First-principles data

r2SCAN meta-GGA predicts that an O atom (bonded to 1 In and 3 Zn; 3.42 Å from the defect) at an O vacancy holding one H (charge +1; as H on metal; the missing O was bonded to 2 Ga and 1 Zn; nearest metals Ga at 1.7 Å, Zn at 1.8 Å, Ga at 2.8 Å, Zn at 3.4 Å and Ga at 3.7 Å) in low-density a-InGaZnO4 model with ρ = 5.24 g·cm⁻³ (remark: such values missed their lab check; a learned potential made the glass; the structure isn't a minimum in HSE06; includes a lasting rearrangement of the glass) has a ¹⁷O quadrupolar coupling constant C_Q of 1.57 MHz and an EFG asymmetry parameter η of 0.76.
r2SCAN meta-GGA gives an O atom (bonded to 1 In and 2 Ga at 1.83 to 2.29 Å) in amorphous In-Ga-Zn oxide (In:Ga:Zn = 1:2:1) (defect-free, quenched sample 3) (remark: such values missed their lab check; a learned potential made the glass) a ¹⁷O quadrupolar coupling constant C_Q of 5.03 MHz and an EFG asymmetry parameter η of 0.57.
LAK on r²SCAN geometries gives an O atom (bonded to 1 In and 2 Ga; 2.76 Å from the defect) at interstitial H (charge -1; as a hydroxyl; nearest metals Ga at 2.2 Å, Zn at 2.2 Å, Ga at 2.5 Å, Zn at 2.6 Å and In at 3.1 Å) in amorphous oxide with a metal composition of In:Ga:Zn = 4:2:3 (remark: such values missed their lab check; a learned potential made the glass; metals trap two of the electrons, and in HSE06 such forms are almost never as stable as charge +1; includes a lasting rearrangement of the glass) a ¹⁷O quadrupolar coupling constant C_Q of 5.68 MHz.
HSE06 on r²SCAN geometries gives an O atom (bonded to 2 In and 1 Ga; 3.53 Å from the defect) at an O vacancy (charge 0; the missing O was bonded to 4 In; nearest metals In at 1.9 Å, In at 2.1 Å, In at 2.2 Å, Ga at 3.3 Å and In at 3.6 Å) in In-Ga-O in the amorphous phase (In:Ga at. ratio 1:2) (remark: such values missed their lab check; a learned potential made the glass) a ¹⁷O quadrupolar coupling constant C_Q of 6.13 MHz.